Calculated properties

[DFT-PBEsol] Mg6Y2Zr (P6/mmm): bulk modulus B = 46 GPa
[MACE-MPA-0 (machine-learned potential)] YNiCuZn (R3m), neutral vacancy on the zinc sublattice (VZn), 32-atom simulation cell, with respect to the elemental phases: energy of formation = 1.75 eV